Mo4CrW5Co2 (space group C2/m) | mBEEF | near-Fermi-level density of states (DOS, window half-width ≈ 0.4 eV): 1.171 states/eV per atom
paramontroseite vanadium dioxide, +2% [001] uniaxial strain | BEEF-vdW | near-Fermi-level density of states (DOS, window half-width ≈ 0.4 eV): 0.509 states/eV per atom | near-EF spin polarization: 95.91 % | largest local magnetic moment (spin contribution): 1.050 Bohr magnetons
cubic LaCu3O4 (space group Pm-3n, no. 223) | PBEsol | near-Fermi-level density of states (DOS, window half-width ≈ 0.4 eV): 0.401 states/eV per atom | arithmetic mean of the Voigt and Reuss shear moduli: 54.47 GPa | aggregate Young's modulus Y (VRH): 147.4 GPa | second-order elastic constant C11: 263.0 GPa | second-order elastic constant C12: 120.1 GPa | second-order elastic constant C44: 45.36 GPa
BaTa4C6 (space group P4/mmm), -1% uniaxial strain along [110] | SG4 | near-Fermi-level density of states (DOS, window half-width ≈ 0.4 eV): 0.552 states/eV per atom | elastic strain energy: 0.455 meV atom⁻¹ | axial stress under uniaxial loading (tensile positive): -0.869 GPa